DFT results

- a-InGaZnO (In:Ga:Zn = 2:3:1), Ga atom (neighbours O at 1.81, 1.81 and 1.83 Å; nearest metal Ga at 3.12 Å; 1.88 Å from the defect) at an O vacancy holding one H (charge 0; as H on metal; the missing O was bonded to 1 In and 2 Ga; nearest metals Ga at 1.8 Å, Ga at 1.9 Å, In at 2.2 Å, Ga at 3.5 Å and Ga at 3.8 Å): LAK on r²SCAN geometries (remark: a learned potential made the glass; this form is never the stable one in HSE06) N_s↑ − N_s↓ in the atom's PAW sphere 0.018 electrons, p contribution to the atom's net spin in its projector augmented-wave (PAW) sphere 0.041 electrons, d component of the site-projected spin magnetisation (PAW sphere) 0.012 electrons
- the aqueous conversion of [Ce(C2HO4)(H2O)7]²⁺ (capped square antiprismatic, doublet, ligand bound by 2 carboxyl O, protonated at carboxyl O) to [Ce(C2HO4)(H2O)6]²⁺ (dodecahedral, doublet, ligand bound by 2 carboxyl O, protonated at carboxyl O), balanced by liquid water; ligand, in any protonation state: oxalate: LC-ωPBE-D3(BJ)/SMD//B3LYP-D4 with no outer waters (remark: not checked against measurements) ΔG⦵ at 25 °C -10.8 kJ/mol
- MoS2 nanosheet one layer thick, carrying 11.5 O adatoms per square nanometre, reaction 1/2 O2(g) → O(surface), 1.40 nm² slab cell: rev-vdW-DF2//r²SCAN+rVV10 (remark: not checked against measurements; a rebuilt layer, which a real surface needn't reach) mean ΔE_rxn from zero up to this coverage -1.21 eV, mean energy change of the reaction on going from 8.6 nm⁻² to this coverage -1.30 eV
- reaction AlBr* + H* → Al* + HBr* on Al-terminated γ-TiAl(110): optB88-vdW//rev-vdW-DF2 (remark: the same calculation in rev-vdW-DF2 missed its lab check; only an estimate, as no saddle converged) E_a relative to separately adsorbed reactants 2.53 eV